SrNiPtGe (P2/c), 2 + 2 superlattice; PET-OMat-S (machine-learned potential); Hill-averaged shear modulus G$_H$: 27.39 GPa; polycrystalline Young's modulus (Hill): 72.69 GPa; VRH Poisson's ratio: 0.327; aggregate compressional wave velocity V$_P$: 3.621 km s⁻¹; polycrystalline transverse sound velocity: 1.836 km s⁻¹; Debye temperature from elastic constants: 221.5 K
SrCaAg (Cmcm); MACE-MPA-0 (machine-learned potential); Hill-averaged shear modulus G$_H$: 10.99 GPa; polycrystalline Young's modulus (Hill): 27.88 GPa; VRH Poisson's ratio: 0.269; aggregate compressional wave velocity V$_P$: 3.058 km s⁻¹; polycrystalline transverse sound velocity: 1.719 km s⁻¹; Debye temperature from elastic constants: 174.0 K
SiSn (F-43m); MACE-MPA-0 (machine-learned potential); Hill-averaged shear modulus G$_H$: 26.16 GPa; polycrystalline Young's modulus (Hill): 69.75 GPa; elastic tensor component C$_{11}$: 96.03 GPa; elastic tensor component C$_{12}$: 56.60 GPa; elastic tensor component C$_{44}$: 31.61 GPa; VRH Poisson's ratio: 0.333
LaCoInGaBi (Pmm2), 2 + 2 superlattice; PET-OMat-S (machine-learned potential); Hill-averaged shear modulus G$_H$: 25.30 GPa; polycrystalline Young's modulus (Hill): 66.57 GPa; VRH Poisson's ratio: 0.316; aggregate compressional wave velocity V$_P$: 3.441 km s⁻¹; polycrystalline transverse sound velocity: 1.786 km s⁻¹; Debye temperature from elastic constants: 204.2 K
CrMoB3 (C2/m), 2 + 2 superlattice; MACE-MPA-0 (machine-learned potential); Hill-averaged shear modulus G$_H$: 193.6 GPa; polycrystalline Young's modulus (Hill): 482.4 GPa; VRH Poisson's ratio: 0.246; aggregate compressional wave velocity V$_P$: 9.144 km s⁻¹; polycrystalline transverse sound velocity: 5.309 km s⁻¹; Debye temperature from elastic constants: 852.1 K
Y2CdZn (Pmma); MACE-MPA-0 (machine-learned potential); Hill-averaged shear modulus G$_H$: 26.38 GPa; polycrystalline Young's modulus (Hill): 68.04 GPa; highest Γ-point phonon frequency of the simulation cell: 140.1 1/cm; VRH Poisson's ratio: 0.289; aggregate compressional wave velocity V$_P$: 3.857 km s⁻¹; polycrystalline transverse sound velocity: 2.100 km s⁻¹
Fe$_2$Pt$_3$Co (P4/mmm); EAM (force field); Hill-averaged shear modulus G$_H$: 60.10 GPa; polycrystalline Young's modulus (Hill): 165.2 GPa; elastic tensor component C$_{11}$: 328.0 GPa; elastic tensor component C$_{12}$: 151.1 GPa; elastic tensor component C$_{13}$: 199.5 GPa; elastic tensor component C$_{33}$: 234.6 GPa
ordered Mo$_{0.5}$W$_{0.5}$ (P4/nmm), 4 + 4 superlattice; PET-OMAD-S (machine-learned potential); Hill-averaged shear modulus G$_H$: 105.6 GPa; polycrystalline Young's modulus (Hill): 281.1 GPa; VRH Poisson's ratio: 0.331; aggregate compressional wave velocity V$_P$: 5.285 km s⁻¹; polycrystalline transverse sound velocity: 2.656 km s⁻¹; Debye temperature from elastic constants: 355.5 K
Ti$_3$Ag$_3$Pt$_2$ (R$\bar{3}$m), 1 + 1 superlattice; PET-MAD-S 1.6 (machine-learned potential); Hill-averaged shear modulus G$_H$: 38.59 GPa; polycrystalline Young's modulus (Hill): 106.2 GPa; VRH Poisson's ratio: 0.377; aggregate compressional wave velocity V$_P$: 4.199 km s⁻¹; polycrystalline transverse sound velocity: 1.869 km s⁻¹; Debye temperature from elastic constants: 248.6 K
PtCo$_3$ (Pm$\bar{3}$m); MACE-MPA-0 (machine-learned potential); Hill-averaged shear modulus G$_H$: 115.6 GPa; polycrystalline Young's modulus (Hill): 294.3 GPa; elastic tensor component C$_{11}$: 326.6 GPa; elastic tensor component C$_{12}$: 161.1 GPa; elastic tensor component C$_{44}$: 144.5 GPa; highest Γ-point phonon frequency of the simulation cell: 190.9 1/cm
ordered Hf$_2$CrZn$_{0.5}$Cd$_{0.5}$ (Pmmm), 1 + 1 superlattice; MACE-MPA-0 (machine-learned potential); Hill-averaged shear modulus G$_H$: 51.00 GPa; polycrystalline Young's modulus (Hill): 132.3 GPa; VRH Poisson's ratio: 0.297; aggregate compressional wave velocity V$_P$: 3.960 km s⁻¹; polycrystalline transverse sound velocity: 2.126 km s⁻¹; Debye temperature from elastic constants: 268.1 K
Cs3RbK2BiAs (P3m1), 1 + 1 superlattice; PET-OMAD-S (machine-learned potential); Hill-averaged shear modulus G$_H$: 5.97 GPa; polycrystalline Young's modulus (Hill): 15.08 GPa; elastic tensor component C$_{11}$: 19.37 GPa; elastic tensor component C$_{12}$: 8.31 GPa; elastic tensor component C$_{13}$: 4.91 GPa; elastic tensor component C$_{33}$: 20.62 GPa
Hg2SeS (P-4m2), 1 + 1 superlattice; r2SCAN meta-GGA; Hill-averaged shear modulus G$_H$: 12.93 GPa; polycrystalline Young's modulus (Hill): 35.89 GPa; VRH Poisson's ratio: 0.388; aggregate compressional wave velocity V$_P$: 3.046 km s⁻¹; polycrystalline transverse sound velocity: 1.302 km s⁻¹; Debye temperature from elastic constants: 144.5 K
Co$_3$Ni$_3$Pt$_2$ (Pmmn), 2 + 2 superlattice; MACE-MPA-0 (machine-learned potential); Hill-averaged shear modulus G$_H$: 104.3 GPa; polycrystalline Young's modulus (Hill): 270.1 GPa; VRH Poisson's ratio: 0.295; aggregate compressional wave velocity V$_P$: 5.343 km s⁻¹; polycrystalline transverse sound velocity: 2.882 km s⁻¹; Debye temperature from elastic constants: 415.1 K
NbMnNi$_2$ (I4/mmm); PET-OMat-S (machine-learned potential); Hill-averaged shear modulus G$_H$: 70.84 GPa; polycrystalline Young's modulus (Hill): 178.3 GPa; elastic tensor component C$_{11}$: 151.4 GPa; elastic tensor component C$_{12}$: 79.18 GPa; elastic tensor component C$_{13}$: 119.0 GPa; elastic tensor component C$_{33}$: 241.5 GPa
Ag2AuIn (P3m1); PET-OMAD-S (machine-learned potential); Hill-averaged shear modulus G$_H$: 25.05 GPa; polycrystalline Young's modulus (Hill): 69.37 GPa; elastic tensor component C$_{11}$: 120.2 GPa; elastic tensor component C$_{12}$: 86.02 GPa; elastic tensor component C$_{13}$: 85.67 GPa; elastic tensor component C$_{33}$: 152.1 GPa